Simulation summary

At the rigid-ion Morse (force field) level, the (110) surface of Sr4CaO5 in I4/m (16.9 Å film) shows a surface formation energy of 0.9 J/m2.
According to PET-MAD-S 1.6 (machine-learned potential), La$_2$IrPd(010) in Amm2 (3.9-Å-thick slab) has a surface formation energy of 0.9 J/m2.
According to LDA, the (100) surface of RhCuSe4 in P2/m (19.2 Å film) (remark: doubtful: it includes the strain energy of another functional's geometry) has a surface formation energy of 0.6 J/m2.
At the r2SCAN level, the (100) surface of Cs2SnBr4I2 in I4/mmm (11.9 Å film) shows a surface formation energy of 0.1 J/m2.